First-principles data

Q: What does DFT (PBEsol) give for SiC in Pmm2?
A: The density of states within about 0.4 eV of the Fermi energy is 0.128 states/eV per atom.

Task: estimate the MS2 result for NiCoGeSi in P2₁ (-1% biaxial strain in the (100) plane) (remark: doubtful: it includes the strain energy of another functional's geometry).
Answer: E(ε) − E(0) -5.032 meV atom⁻¹

Task: estimate the DFT (PBEsol) result for a sheet of ReMoV₂SeS₇ (remark: doubtful).
Answer: ionization potential (IP) 5.48 eV

Task: estimate the SevenNet-l3i5 (machine-learned potential) result for WHfN₂ in P3̄m1.
Answer: lowest zone-center optical phonon frequency (negative if imaginary) 60.17 1/cm

Task: estimate the DFT-LDA result for AlYLa₂O₆ in P6̄m2.
Answer: theoretical Eg (direct) 3.600 eV

Q: What does DFT (PBEsol) give for Cd₆S₅Se in Cm (+2% biaxial strain in the (001) plane)?
A: The lattice constant a is 15.64 Å, the lattice parameter b is 4.242 Å, the lattice constant c is 9.656 Å, the calculated density is 4.918 g cm⁻³, the average nearest-neighbor distance is 2.544 Å and the min. Se–1NN distance is 2.621 Å.

Q: What does DFT (r2SCAN) give for LiIn₂Ge in F4̄3m?
A: The formation energy from the elements is 0.01 eV/atom.

Task: estimate the MACE-MPA-0 (machine-learned potential) result for ordered In₀.₅Sc₀.₅N in P3m1 (remark: without LO-TO splitting).
Answer: highest phonon wavenumber at q = 0 (without LO–TO splitting) 587 1/cm

Task: estimate the DFT (PBE) result for MoZr₂N₃ in P3̄m1 (remark: doubtful: it includes the strain energy of another functional's geometry).
Answer: formation energy from the elements -1.23 eV/atom

Q: What does MACE-MPA-0 (machine-learned potential) give for PtFeB in Fmmm?
A: The formation energy from the elements is -0.11 eV/atom.

Task: estimate the DFT (r2SCAN) result for Sn₂VGa in R3m.
Answer: density of states within about 0.2 eV of the Fermi energy 0.798 states/eV per atom and avg. Fermi velocity vF 3.801 10⁵ m/s

Q: What does TPSS give for InScY₂N₄ in Pmmm (+2.25% shear strain between [100] and [010])?
A: The orientationally averaged effective hole mass (harmonic average) is 0.358 m0, the E(ε) − E(0) is 2.672 meV atom⁻¹ and the shear stress is 2.810 GPa.

Task: estimate the DFT (PBEsol) result for Cu₂ThSi₂ in I4/mmm.
Answer: formation energy from the elements -0.63 eV/atom

Q: What does DFT (PBEsol) give for NbBiBa₂O₆ in P4/mmm?
A: The lattice constant a is 4.273 Å, the lattice constant c is 8.533 Å, the calculated density is 7.168 g cm⁻³ and the average nearest-neighbor distance is 2.242 Å.

Task: estimate the DFT-LDA result for ordered Sn₀.₅Ge₀.₅ in R3̄m (+1.5% biaxial strain in the (0001) plane).
Answer: average volume per atom 28.8 Å³/atom

Q: What does GFN1-xTB (tight binding) give for hexagonal BN (+3% biaxial strain in the (0001) plane, other dimensions held)?
A: The me* is 0.74 m0.